Calculated properties

CrMn₂SnN (space group No. 123) by r²SCAN → partial DOS of Cr 3d states at EF per eV and Cr atom 0.32, partial DOS of Mn 3d states at EF per eV and Mn atom 0.33, partial DOS of Sn 5s states at EF per eV and Sn atom 0.033, partial DOS of Sn 5p states at EF per eV and Sn atom 0.27, partial DOS of N 2p states at EF per eV and N atom 0.063
Ti₄CoIr (space group No. 123) by r²SCAN → C11 300 GPa, C12 88.8 GPa, C13 116 GPa, C33 239 GPa, C44 102 GPa, C66 87.3 GPa
Ho₂YbSe₄ (space group No. 62) by r2SCAN+rVV10 → Ho–Se nearest-neighbor distance 2.80 Å, Yb–Se nearest-neighbor distance 2.93 Å
CrFe₃B₂ (space group No. 42) by r²SCAN → enthalpy of formation -0.2 eV/atom
K₃NaTe₄ (space group No. 71) by r2SCAN+rVV10 → calculated smallest same-k valence-to-conduction gap with SOC 0.69 eV
MnFeZn₂ (space group No. 139) by r²SCAN → L* (CIELAB colour) 77, color coordinate a* 1, CIE b* 4, C* value in CIELAB color space 4
Ru2Ir3 (space group P21/m) by r²SCAN → resistivity × MFP, worst axis 6.52 ×10⁻¹⁶ Ω m²
KAl₃Si₃O₁₀(OH)₂ (space group No. 9) by r2SCAN with spin–orbit coupling → spin-splitting energy ΔE (VB) 0.00 meV, conduction band spin-splitting energy 0.00 meV
SrMg₂PtAu (space group No. 107) by r²SCAN → principal component of the electric field gradient at the strontium site 4.73 ×10²¹ V/m², asymmetry parameter of the electric field gradient at Sr 0.00, Sr quadrupolar coupling magnitude 34.9 MHz, highest Sr NQR frequency 5.81 MHz, principal component of the electric field gradient at the magnesium site -0.89 ×10²¹ V/m², asymmetry parameter of the electric field gradient at Mg 0.07
Pb₂CuPuO₈ (space group No. 12) by r2SCAN+U → Pu–O nearest-neighbor distance 1.83 Å, Cu–O nearest-neighbor distance 1.89 Å, Pb–O nearest-neighbor distance 2.13 Å
VMoRh₆ (space group No. 187) by r²SCAN → ε2^inter(0.5 eV) 63, ε2^inter(0.75 eV) 56, ε2^inter(1 eV) 43, ε2^inter(1.25 eV) 45, ε2^inter(1.5 eV) 62, ε2^inter(2 eV) 64
PrTe₂Se (space group No. 63) by r2SCAN+rVV10 → optical dielectric constant (real part, 633 nm) -3.4, imaginary part of the relative permittivity at 633 nm 2.1
K2ZnHfO4 (space group I-4) by r²SCAN → average atomic basin volume of potassium from Bader analysis 19.8 Å^3, average atomic basin volume of zinc from Bader analysis 11.5 Å^3, average atomic basin volume of hafnium from Bader analysis 12.9 Å^3, average atomic basin volume of oxygen from Bader analysis 18.0 Å^3
Sr2NiAs3 (space group Fmmm) by r²SCAN → N(EF) 0.46 per eV per atom
LaCoAl (space group No. 62) by r²SCAN → Al 3p orbital occupancy per atom 2.1, DOS-weighted average of E − EF over occupied Al 3p states -2.60 eV
LaCuGa (space group No. 62) by r²SCAN → average atomic basin volume of lanthanum from Bader analysis 23.0 Å^3, average atomic basin volume of copper from Bader analysis 18.3 Å^3, average atomic basin volume of gallium from Bader analysis 21.3 Å^3
CuNi₂Se₄ (space group No. 65) by r²SCAN → shear modulus of elasticity 32.0 GPa, E-modulus 85.2 GPa, Poisson's ratio ν 0.33, ρ 6.48 g/cm3, bulk modulus 84.4 GPa, A^U 0.10
BiScSe2 (space group R-3m) by r2SCAN+rVV10 → C11 82.9 GPa, C12 34.3 GPa, C13 28.8 GPa, C33 202 GPa, C44 5.7 GPa, C14 1.3 GPa
AcMo(BO₃)₂ (space group No. 148) by r2SCAN+U → ab-plane effective electron mass 1.3 m0, electron effective mass along the c axis 1.8 m0
PdSe₂ (palladium diselenide) (space group No. 64) by r2SCAN+rVV10 → average atomic basin volume of palladium from Bader analysis 15.6 Å^3, average atomic basin volume of selenium from Bader analysis 23.9 Å^3
Na₂PdF₅ (space group No. 12) by r2SCAN shifted to the HSE06 gap → calculated offset of the absorption onset above the band gap 0.04 eV, direct absorption onset at α = 10 μm⁻¹ 3.02 eV, α_direct at λ = 589 nm 0.00 per μm, ideal solar cell efficiency for a 0.5 μm thick absorber with direct absorption only 4.3 %
Sr3PdSn3Ge2 (space group P-62m) by r²SCAN → average net Bader charge per Sr atom 1.35 e, average net Bader charge per Pd atom -0.84 e, average net Bader charge per Sn atom -0.27 e, average net Bader charge per Ge atom -1.20 e
NaNbO₂F₂ (space group No. 14) by r²SCAN → enthalpy of formation -3.1 eV/atom
Sc₄Mg₃Hf (space group No. 123) by r²SCAN → N(EF) 0.81 per eV per atom